formula & case & functional & remark & number density of defects degrading the 300 K lattice thermal conductivity by 10% [per cm³] & number density of defects degrading the 300 K lattice thermal conductivity by 50% [per cm³] \\
\hline
wurtzite gallium nitride & Pd$_{Ga}$, neutral defect with 3 unpaired electrons, directionally averaged & r2SCAN + T-matrix and Boltzmann transport & this method missed its lab check; leaves out scattering by the defect's spin or reorientation & 6.2e+18 & 1.1e+20 \\